Computed values

c-In2O3, iridium-for-indium substitution, charge +2, spin 1, on the In site with 6 O at a mean 2.18 Å, about Ci symmetry, nucleus: Ir with 6 O at 1.90 to 2.02 Å, part of the defect and with the most spin / DD-PBE0 on HSE06 geometries (remark: transition-metal guests' couplings missed their lab check; much of the isotropic part may be the PAW potential's error; the PAW potential made test molecules' isotropic parts too large; the orbital term is left out, and may be large; the isotropic part lacks core polarization) / isotropic ¹⁹³Ir hyperfine coupling a -76.4 MHz
rutile O2Ti (P42/mnm), iridium-for-titanium substitution, charge +1, spin 1, about D2h symmetry, nucleus: Ir with 6 O at 1.91 to 1.97 Å, part of the defect and with the most spin / hybrid DFT (HSE06) (remark: transition-metal guests' couplings missed their lab check; much of the isotropic part may be the PAW potential's error; the PAW potential made test molecules' isotropic parts too large; the orbital term is left out, and may be large; the isotropic part lacks core polarization; in a test radical the isotropic part was over 25% off the all-electron value) / isotropic ¹⁹³Ir hyperfine coupling a -78.5 MHz
α-Al2O3, iridium interstitial, charge +2, spin 1/2, about Ci symmetry, nucleus: Ir with 6 O at 2.03 to 2.22 Å and 2 Al at 2.29 Å, part of the defect and with the most spin / PBEsol on HSE06 geometries (remark: transition-metal guests' couplings missed their lab check; much of the isotropic part may be the PAW potential's error; the PAW potential made test molecules' isotropic parts too large; the orbital term is left out, and may be large; the isotropic part lacks core polarization) / isotropic ¹⁹³Ir hyperfine coupling a 70.3 MHz